Computed values

| crystal | symmetry | case | method | remark | surface energy [J/m2] |
|---|---|---|---|---|---|
| Hf2ZrC3 | I4/mmm | (100) surface, 9.8 Å film | GGA-PBEsol | - | 3.76 |
| titanium indium nitride Ti2InN | R-3m | (11-20) facet, 6.1 Å thick layer | DFT-LDA | doubtful: it includes the strain energy of another functional's geometry | 2.20 |
| intermetallic Ca2LaGa6 | P6/mmm | (10-10) facet, 19.1 Å thick layer | WC | doubtful: it includes the strain energy of another functional's geometry | 1.23 |
| SnSi8C | Cm | (010) facet, 3.7 Å thick layer | PET-MAD-S 1.6 (machine-learned potential) | - | 1.03 |
| Pd6Ge2As | P-62m | (10-10) surface, 5.9 Å film | rMS-RPBEl | doubtful: it includes the strain energy of another functional's geometry | 1.36 |
| Sr2Ag | I4/mcm | (101) surface, 13.2 Å film | r²SCAN | - | 0.45 |
| intermetallic Y4RhNi | C2/c | (001) facet, 10.1 Å thick layer | GGA-PBEsol | - | 1.14 |
| strontium hafnium lead oxide Sr2HfPbO6 | P2_1/c | (010) facet, 5.9 Å thick layer | SevenNet-0+D3(BJ) (machine-learned potential) | - | 1.17 |
| intermetallic LaZn2In | Pmma | (001) facet, 23.0 Å thick layer | r²SCAN+SOC | - | 0.62 |
| mercury phosphide HgP2 | P4_32_12 | (001) facet, 9.8 Å thick layer | GGA-PBEsol | - | 0.41 |
| ordered Ga0.4Al0.6 | R-3m | (10-11) facet, 5.0 Å thick layer | vdW-DF-C09 | doubtful: it includes the strain energy of another functional's geometry | 0.97 |
| MgGa | P-6m2 | (11-20) surface, 9.5 Å film | r²SCAN | - | 0.68 |
| intermetallic Nb3Pd | Cmmm | (010) facet, 8.7 Å thick layer | GGA-PBEsol | - | 2.38 |
| SrRu2SiP | I4mm | (100) surface, 4.1 Å film | BEEF-vdW | doubtful: it includes the strain energy of another functional's geometry | 1.67 |
| rubidium sodium selenide RbNaSe | P4/nmm | (100) facet, 12.0 Å thick layer | HSE | - | 0.34 |
| intermetallic Au2SnBi | Pmmn | (100) facet, 8.8 Å thick layer | PET-OMAD-S (machine-learned potential) | - | 0.69 |